DFT results

Formula; Symmetry; System; Method; Remark; ε(-1/-2) − E_VBM at ΔV/V = +1.5% (hydrostatic) [eV]; Defect level E(-1/-2) − E_v, (001) biaxial strain of +2% [eV]
polar orthorhombic HfO2; Pca21; substitutional C on the O site (C_O), lowest formation energy configuration for each q; HSE06 hybrid DFT; "the supercell may bias an open shell's anisotropy; a charge isn't stable at this strain; not checked against measurements"; 3.034; 3.189